Simulation summary

Q: What does r²SCAN+rVV10 give for CF3COOH adsorbed on bare monoclinic ZrO2(-111) (coverage 0.75 per nm², intact) (remark: at best metastable, as a reacted form is lower in r2SCAN+rVV10; a bond of the surface opens)?
A: The shortest O-Zr bond length between adsorbate and surface is 2.07 Å, the shortest C-O bond length between adsorbate and surface is 1.40 Å, the closest H···O hydrogen-bonding contact from adsorbate O-H to the acceptor O is 1.88 Å, the largest change in C–O bond distance upon adsorption is 0.138 Å, the largest change in O–H bond distance upon adsorption is 0.019 Å and the largest change in C–F bond distance upon adsorption is 0.014 Å.